Compound  Space group  Case  Theory  Remark  Dislocation binding energy for a Fermi level 0.21 eV above the valence band maximum, positive if attractive [eV]  Dislocation binding energy for a Fermi level 0.34 eV above the valence band maximum, positive if attractive [eV]
silicon  #227  Cr interstitial at the perfect 60° dislocation, Burgers vector 1/2⟨110⟩, line along ⟨110⟩, glide plane (111), core structure: glide set, with a 5/7 ring and its core atoms paired along the line, one defect per 15.4 Å of line  DFT-r2SCAN  this method missed its lab check  0.52  0.52